DD-PBE0 on HSE06 geometries predicts that an oxygen divacancy (V_O–V_O) in zinc oxide (charge +1, spin 1/2, about C1 symmetry, nucleus: Zn with 3 O at 1.95 to 1.97 Å, 5.58 Å from the atom with the most spin) (remark: this charge is never the stable one) has a ⁶⁷Zn quadrupolar coupling constant C_Q of 23.0 MHz and a spin density integrated over the atom's Voronoi cell of 0.035 electrons.